First-principles data

| compound | system | theory | remark | quadrupole coupling C_Q of ⁶⁷Zn [MHz] |
|---|---|---|---|---|
| amorphous phase of InGaZnO4 (270 K/ps quench) | Zn atom (bonded to 4 O and 1 H; to 4 O without the defect; 2.10 Å from the defect) at interstitial H (charge -1; as H on metal; nearest metals Zn at 1.7 Å, In at 2.0 Å, Zn at 2.1 Å, Ga at 2.7 Å and Ga at 3.4 Å) | LAK on r2SCAN geometries | such values missed their lab check; a learned potential made the glass; usually not the lowest form at this charge | -23.7 |